Formula & Space group & Method & Electron band mass [m_e] \\
\hline
Sc4C3 & I-43d & r²SCAN, without spin-orbit coupling, over all directions & 0.38 \\
HgZn4S5 & R3m & r²SCAN+rVV10, without spin-orbit coupling, over all directions & 0.20 \\
LiKSi2O5 & P2_1, no. 4 & r²SCAN+rVV10 & 0.51 \\
Ra3GeO5 & I4/mcm, no. 140 & r²SCAN, without spin-orbit coupling, over all directions & 0.31 \\